HSE06 on r²SCAN geometries predicts that the recoil ejection of F from the surface of rearranged form of amorphous SiO2 with F (kick along the outward normal to the F atom, which has 1 F-Si bond to the surface and is outermost, 1.45 nm² cell at 0 K) (remark: not checked against measurements; a learned potential made the glass) has a frozen-geometry removal energy E_rem of neutral F of 6.95 eV.
r²SCAN+rVV10 gives wurtzite AlN co-doped with Ca (25% of cation sites) and Si (25% of cation sites) (stress-free, one quasi-random Al24Ca12Si12N48 cell, single domain) (remark: functionals disagree widely) a clamped-ion piezoelectric coefficient e33 of -0.45 C/m2 and an internal-strain contribution to the piezoelectric constant e33 of 1.45 C/m2.
r²SCAN-D4/SMD//B3LYP-D4 predicts that the cleavage of the Si–N bond of the silicon nitride cluster model Si(NH2)2F-N(SiH3)2 by H3PO4 in aqueous solution (3 further explicit waters, etchant at 1 mol/L, associative path) (remark: this method missed its lab check; in ωB97M-V/SMD it lies below a neighboring minimum, so is no barrier from that side) has a G_rel of the 4th TS (H transfer, 25 °C, zero at separated reactants) of -77.2 kJ mol⁻¹.
RPBE gives NiSi in Pnma (MnP-type structure, axes b < a < c, in shear on (001) along [010], other stresses relaxed) (remark: not checked against measurements; not well converged with the k-mesh, so an early peak may not be real) a γ_eng at τ_peak of 9.6 %.
CCSD(T)//ωB97X-D3(BJ) predicts that dissociative electron attachment to gas-phase CoOBr2 yielding Br⁻ and CoOBr (remark: not checked against measurements; some of this molecule's thresholds have a large triples correction) has a thermochemical reaction threshold ΔE(0 K) of -1.89 eV.
r²SCAN+rVV10 + harmonic transition-state theory on rescaled r²SCAN geometries and vibrations gives H_i migration in RuAl (ruthenium monoaluminide) in Pm-3m, no. 221 (no tunneling, under 1 bar of H2, as if the solution stayed dilute and no compound formed) (remark: not checked against measurements) a log10 permeability in atoms/(m·s) at 100 °C of 12.4, a log10 permeability in atoms/(m·s) at 400 °C of 15.5 and a log10 permeability in atoms/(m·s) at 800 °C of 16.9.
LAK on r²SCAN geometries predicts that an O atom (bonded to 2 In and 1 Zn; 3.99 Å from the defect) at an O vacancy (charge +2; the missing O was bonded to 2 Ga and 1 Zn; nearest metals Ga at 2.1 Å, Ga at 2.7 Å, Zn at 2.7 Å, Ga at 3.4 Å and Zn at 3.9 Å) in a-InGaZnO4 obtained at a quenching rate of 270 K ps⁻¹ (remark: such values missed their lab check; a learned potential made the glass; the sign means little, as η is near 1) has a ¹⁷O QCC (C_Q) of -4.02 MHz.
binary-encounter-Bethe (BEB) theory on Hartree-Fock orbitals with an ωB97M-V threshold predicts that gaseous ReBr4 (name: rhenium tetrabromide) (remark: not checked against measurements; Hartree-Fock's electronic state may differ from DFT's) has a total ionization cross section at an incident electron energy of 10 eV of 0.144 Å², a total ionization cross section at an incident electron energy of 12 eV of 0.618 Å², a total ionization cross section at an incident electron energy of 15 eV of 3.18 Å², a total ionization cross section at an incident electron energy of 20 eV of 8.24 Å², a total ionization cross section at an incident electron energy of 30 eV of 14.3 Å² and a total ionization cross section at an incident electron energy of 50 eV of 18.6 Å².
HSE06 gives a Sn-on-Mo substitution in 2H-molybdenum(IV) selenide in P63/mmc, no. 194 a nearest-neighbour Sn–Se distance, charge state -2 of 2.62 Å and an off-center displacement of Sn (charge state -2) of 0.07 Å.
ωB97M-V//PBE0-D3(BJ) predicts that the gas-phase reaction Si(vinyl)F3 → SiF3 + vinyl (remark: not checked against measurements) has a DH_298 (bond dissociation enthalpy) of 457.9 kJ mol⁻¹, a ΔG_rxn at 298 K and 1 bar of 406 kJ mol⁻¹, a ΔG_rxn at 500 K and 1 bar of 370 kJ mol⁻¹ and a ΔG_rxn at 700 K and 1 bar of 334 kJ mol⁻¹.
r²SCAN ΔSCF on HSE06 geometries predicts that a Si atom (bonded to 1 H at 1.46 Å and 3 O at 1.61 to 1.66 Å; 4.6 Å into the amorphous SiO2 from the interface at the Si face (0001) of 4H-SiC) in a stack of 4H-SiC/SiO2 heterostructure formed on the polar faces (remark: atoms' shifts narrowly missed their lab check; one small model of the interface; the frozen core made Si's shifts 12% too large in test molecules; includes this model's interface dipole) has a silicon 2p binding energy minus its average over the interior of the 4H-SiC of 1.85 eV.
transition-state theory on ωB97M(2)//PBE0-D3(BJ) predicts that the gas-phase reaction SiMe3(OMe) + HF → SiMe2F(OMe) + CH4 (remark: not checked against measurements; the barrier from the reactants' complex may be much higher) has a log10 of the pseudo-first-order rate coefficient (s⁻¹) at 200 °C under 100 Pa of the co-reactant of -12.6, a log10 of the pseudo-first-order rate coefficient (s⁻¹) at 300 °C under 100 Pa of the co-reactant of -9.9 and a log10 of the pseudo-first-order rate coefficient (s⁻¹) at 400 °C under 100 Pa of the co-reactant of -8.1.
RPBE//rev-vdW-DF2 gives the reaction Ti(Cp)* → Ti(cyclo[CCHCHCHCH])* + H* on Si-terminated C54-TiSi2(111) (remark: this method puts whole depositions too far uphill) a ΔE_rxn (species adsorbed separately) of 0.75 eV.
HSE06 gives a Ni-on-Si substitution in zinc-blende SiGe (an ordered alloy, net spin 1 μB at charge +1 and 2 μB at charge 0) (remark: the same atoms are lower as another defect; the spin is unsure) a donor level (+1/0) above Ev of 0.04 eV and a donor ionization energy (+1/0) of 1.05 eV.
ωB97M-V/C-PCM//B3LYP-D4 predicts that aqueous-phase H2O2 oxidation of the Ge-H bond in the Ge(GeH3)F2-H cluster model of Ge (3 further explicit waters, etchant at 1 mol/L, an alternative to the lowest path found, one-step oxidation) (remark: this method missed its lab check; a closed shell was kept, though an open one is lower; probably too high, as this functional overestimates saddles with a long O-O bond; ωB97M-V's barriers for Ge and SiGe are far above those from measured etch rates) has a Δ‡G at 25 °C (greatest increase from the reactants or any preceding local minimum) of 174.7 kJ mol⁻¹.
RPBE predicts that a vacancy in bcc molybdenum (remark: the same calculation in PBEsol missed its lab check) has a relaxation volume of -5.9 Å^3, a biaxial strain coefficient of the formation energy, (110) plane, tensile strain positive of 102 meV/% and a dE_f/dε (uniaxial stress ∥ [100], tensile ε > 0) of 46 meV/%.
HSE06 on r²SCAN+rVV10 geometries predicts that polar Pca2₁ ZrO2 containing Ca on 3.12% of cation sites together with compensating O-site vacancies on 1.56% of O sites (clamped to the polar phase's (111) plane at +1% biaxial strain, in its own lowest orientation, one quasi-random Zr31CaO63 cell) (remark: not checked against measurements) has a ΔE_HOMO relative to the polar Pca2_1 film, aligned at the anions of 0.00 eV and a CBO with respect to the polar Pca21 film, aligned at the anions of 0.00 eV.
PBEsol gives monoclinic (P21/c) HfO2 with Al on 12.5% of the cation sites and compensating vacancies on 3.12% of the O sites, with the dopants filling adjacent cation planes in turn, normal to the polar phase's a axis (stress-free, Hf28Al4O62 cell) (remark: not checked against measurements) a smallest of the three pseudocubic lattice parameters of 5.087 Å, an intermediate pseudocubic lattice parameter of 5.116 Å and a longest pseudocubic lattice parameter of 5.221 Å.
transition-state theory on HSE06-D3(BJ)//r²SCAN+rVV10 gives the reaction H* + H* → H2(g) (recombinative desorption) at neighbouring atoms of two dimers in one row (Si-H and Si-H) on otherwise clean Si(001)-2×1, strained by −1.5% in its plane (2.29 nm² cell) (remark: r2SCAN+rVV10 missed its lab check on barriers; a state with two lone dangling bonds may have a lower, spin-polarized form) a base-10 logarithm of the barrier-crossing rate constant in s⁻¹ at 400 °C of -1.4, a base-10 logarithm of the barrier-crossing rate constant in s⁻¹ at 600 °C of 2.0, a base-10 logarithm of the barrier-crossing rate constant in s⁻¹ at 800 °C of 4.1 and a base-10 logarithm of the barrier-crossing rate constant in s⁻¹ at 1000 °C of 5.6.
r2SCAN predicts that an O atom (bonded to 2 In and 1 Ga; 2.92 Å from the defect) at interstitial H (charge -1; as H on metal; nearest metals Ga at 1.6 Å, Ga at 2.4 Å, Ga at 2.7 Å, Ga at 2.8 Å and Zn at 3.4 Å) in a-InGaZnO (In:Ga:Zn = 1:2:1) (remark: such values missed their lab check; a learned potential made the glass; usually not the lowest form at this charge) has a ¹⁷O QCC (C_Q) of 6.08 MHz and a η (EFG) of 0.47.
PBE0-D3(BJ) predicts that the gas-phase reaction AlF3 → AlF2 + F (remark: not checked against measurements) has a DH_298 (bond dissociation enthalpy) of 616.8 kJ mol⁻¹ and a molar reaction entropy Δ_rS_m at 298 K and 1 bar of 147 J/(mol K).
r²SCAN+rVV10//rev-vdW-DF2 predicts that SiH2N(C(CH3)(NCH3))(CH3)* → Me-amd* + SiH2* on the Ni(111) surface (Me-amd: N,N'-dimethylacetamidinate) (remark: the same calculation in rev-vdW-DF2 missed its lab check) has an activation barrier relative to the adsorbed reactant of 0.35 eV.
rev-vdW-DF2 gives the band of the O-H stretch of weakly hydrogen-bonded OH bonded to two Al (3 modes per cell) at the reacting site before the step O-H* + O-HfCl3* → (O)2HfCl2* + HCl (earlier: HfCl4 binds at O-H and loses Cl as HCl) on hydroxylated α-Al2O3(0001), with 15.3 bridging OH per nm² (1.4 nm² cell) an average length of the bonds undergoing the stretching vibration of 0.976 Å.
HSE06 on r²SCAN geometries predicts that an H atom (neighbours In at 1.80 Å (which has 5 O); nearest O at 2.54 and 2.76 Å) at interstitial H (charge -1; as H on metal; nearest metals In at 1.8 Å, Zn at 2.3 Å, In at 2.8 Å, Zn at 3.0 Å and Zn at 3.1 Å) in a-InGaZnO (In:Ga:Zn = 4:2:3) (remark: such values missed their lab check, which had only other elements; a learned potential made the glass; usually not the lowest form at this charge) has a ²H QCC (C_Q) of 0.046 MHz and a η (EFG) of 0.06.